DFT results

[r²SCAN+D3(BJ)] CaSe2 in Cmcm: electronic density of states near the Fermi level (within about 0.2 eV) = 0.429 states/eV per atom
[r2SCAN] Sc4Zr2In2ON in I4/mmm: electronic density of states near the Fermi level (within about 0.2 eV) = 0.681 states/eV per atom
[rVV10] V3C2N in Immm: electronic density of states near the Fermi level (within about 0.2 eV) = 0.638 states/eV per atom
[HSE12s] SrCa3Ge4 in Cm: electronic density of states near the Fermi level (within about 0.2 eV) = 0.336 states/eV per atom
[HSE06] Mg6AgZn in I4/mmm: electronic density of states near the Fermi level (within about 0.2 eV) = 0.283 states/eV per atom
[HSE06] rhodium aluminide in Cmme: electronic density of states near the Fermi level (within about 0.2 eV) = 0.381 states/eV per atom
[PBEsol] L12 NbRu3, -1.6% biaxial strain parallel to (111): electronic density of states near the Fermi level (within about 0.2 eV) = 1.036 states/eV per atom, avg. Fermi velocity vF = 5.095 10⁵ m/s, strain-induced change in total energy = 14.80 meV atom⁻¹, average in-plane normal stress (+ tensile, − compressive) = -10.75 GPa
[LDA] Hf3Se2 in I4/mmm, uniaxially strained by +1.5% along [110], zero transverse strain: electronic density of states near the Fermi level (within about 0.2 eV) = 0.349 states/eV per atom, strain-induced change in total energy = 3.996 meV atom⁻¹, uniaxial tensile stress (negative in compression) = 4.147 GPa
[rev-vdW-DF2+SOC] ScPtCoIn in F-43m: electronic density of states near the Fermi level (within about 0.2 eV) = 0.356 states/eV per atom, highest spin moment of any atom = 1.117 μB, maximum absolute local orbital moment = 0.050 μB
[r2SCAN] AuZn2Al6 in P-62m, lattice fixed to that of NiZn2Al6: electronic density of states near the Fermi level (within about 0.2 eV) = 0.238 states/eV per atom
[r2SCAN] Ti6GaN in R-3: electronic density of states near the Fermi level (within about 0.2 eV) = 0.834 states/eV per atom
[optB88-vdW] CoAl2 in Fm-3m: electronic density of states near the Fermi level (within about 0.2 eV) = 0.634 states/eV per atom, avg. Fermi velocity vF = 5.639 10⁵ m/s, arithmetic mean of the Voigt and Reuss shear moduli = 50.06 GPa, VRH Young's modulus = 131.4 GPa, stiffness matrix element C11 = 189.3 GPa, stiffness matrix element C12 = 80.39 GPa
[LDA] PtNb2S4Se2 in C2/m: electronic density of states near the Fermi level (within about 0.2 eV) = 0.191 states/eV per atom
[r2SCAN] RhSbO4 in Cmmm: electronic density of states near the Fermi level (within about 0.2 eV) = 0.093 states/eV per atom
[PBEsol] Si5C2Ge3 in R3m, P = 8 GPa: electronic density of states near the Fermi level (within about 0.2 eV) = 0.206 states/eV per atom
[LDA] LaAgSi in I41md, lattice fixed to that of LaZnSi: electronic density of states near the Fermi level (within about 0.2 eV) = 0.815 states/eV per atom
[AM05] rhombohedral lanthanum ferrite, -1.2% biaxial strain parallel to (0001): electronic density of states near the Fermi level (within about 0.2 eV) = 0.644 states/eV per atom, spin polarization near the Fermi level = -51.24 %, highest spin moment of any atom = 2.985 μB [measured: unstrained LaFeO3 (Pnma): ordered moment 4.6 μB (for Fe)]
[r2SCAN] ZrZn5 in Cmmm: electronic density of states near the Fermi level (within about 0.2 eV) = 0.354 states/eV per atom
[rMS-RPBEl] NbPt2 in Immm, uniaxially strained by +3% along [010], zero transverse strain: electronic density of states near the Fermi level (within about 0.2 eV) = 0.524 states/eV per atom, avg. Fermi velocity vF = 6.380 10⁵ m/s, strain-induced change in total energy = 16.34 meV atom⁻¹, uniaxial tensile stress (negative in compression) = 11.05 GPa
[SCAN] CsCl-type PdAl, [110]–[001] shear strain: +3.38%: electronic density of states near the Fermi level (within about 0.2 eV) = 0.297 states/eV per atom, avg. Fermi velocity vF = 10.86 10⁵ m/s, strain-induced change in total energy = 4.795 meV atom⁻¹, shear stress = 3.326 GPa
[PBEsol] ZrTaNb in P3m1: electronic density of states near the Fermi level (within about 0.2 eV) = 1.401 states/eV per atom, avg. Fermi velocity vF = 2.879 10⁵ m/s, arithmetic mean of the Voigt and Reuss shear moduli = 36.79 GPa, VRH Young's modulus = 102.1 GPa, stiffness matrix element C11 = 197.3 GPa, stiffness matrix element C12 = 147.3 GPa
[AM05] Ti3Zn2Ga in P4/mmm: electronic density of states near the Fermi level (within about 0.2 eV) = 0.978 states/eV per atom
[mBEEF] Ag2LaPtGa in I4mm: electronic density of states near the Fermi level (within about 0.2 eV) = 0.344 states/eV per atom
[r2SCAN] Rh2ZnSi2 in P4/mbm: electronic density of states near the Fermi level (within about 0.2 eV) = 0.386 states/eV per atom